Computed values

With hybrid DFT (HSE06), we obtain for a single H substituting for one O in amorphous In–Zn oxide of composition In:Zn = 5:1 (average over 3 sites with 4 In around the site) (remark: a learned potential made the glass; not checked against measurements; leaves out levels buried in the valence band; some of its traps are shallow in r2SCAN, and may ionise in a larger cell) an occupied Kohn–Sham defect level relative to the CBM, q = -1 of -0.40 eV.
Calculations on a single H substituting for one O in amorphous Ga–Zn oxide of composition Ga:Zn = 1:1 (mean over 4 sites with 2 Ga and 2 Zn nearby) with hybrid DFT (HSE06) (remark: a learned potential made the glass; not checked against measurements; leaves out levels buried in the valence band; some of its traps are shallow in r2SCAN, and may ionise in a larger cell) yield an occupied Kohn–Sham defect level relative to the CBM, q = -1 of -1.42 eV.
With DFT (r2SCAN), we obtain for substitutional hydrogen on an oxygen site, H_O, in amorphous indium gallium zinc oxide (In:Ga:Zn = 1:2:1) (site-averaged) (remark: a learned potential made the glass; not checked against measurements; leaves out levels buried in the valence band, so may be too shallow; some of its traps are shallow in r2SCAN, and may ionise in a larger cell) an occupied Kohn–Sham defect level relative to the CBM, q = -1 of -0.50 eV.
Calculations on V_O in a-In-Ga-Zn-O (In:Ga:Zn = 1:3:6) (averaged over 3 O sites, each coordinated by 4 Zn) with hybrid DFT (HSE06) (remark: a learned potential made the glass; probably too shallow; leaves out levels buried in the valence band; some of its traps are shallow in r2SCAN, and may ionise in a larger cell) yield an occupied Kohn–Sham defect level relative to the CBM, q = 0 of -1.78 eV.
With DFT (r2SCAN), we obtain for oxygen vacancy (V_O) in amorphous indium gallium oxide with In:Ga = 1:2 (site-averaged) (remark: a learned potential made the glass; probably too shallow; leaves out levels buried in the valence band, so may be too shallow; some of its traps are shallow in r2SCAN, and may ionise in a larger cell) an occupied Kohn–Sham defect level relative to the CBM, q = 0 of -1.10 eV.